{"formula": "boron solute at the Σ3[1-10](111) symmetrical tilt grain boundary in body-centered cubic molybdenum", "case": "preferred segregation site, areal solute density 1/0.69 nm⁻²", "xc": "r²SCAN", "nearest Mo neighbor distance of the B solute [Å]": 2.13, "Bader charge on the B solute atom [e]": -0.86, "Voronoi volume of the B solute [Å3]": 12.1}